Q: What does transition-state theory on r²SCAN+rVV10 give for bis(tert-butylimido)bis(dimethylamido)molybdenum adsorbed on a full inhibitor layer of butylphosphonic acid (bound by BuPO3H2 + OH* → PC4H10O3* + H2O; 3.4 per nm²) on amorphous SiO2 with 4.1 OH per nm² (1.45 nm² cell) (remark: not checked against measurements; one patch of a glass that a learned potential made; the slab has a lower form; with estimated vibrations)?
A: The activation energy of non-dissociative desorption at 250 °C (Arrhenius) is 0.83 eV, the log10 A (s⁻¹), molecular desorption, 250 °C is 19.7, the decadic logarithm of the molecular desorption rate constant in s⁻¹ at 150 °C is 9.8, the decadic logarithm of the molecular desorption rate constant in s⁻¹ at 250 °C is 11.7 and the decadic logarithm of the molecular desorption rate constant in s⁻¹ at 350 °C is 13.0.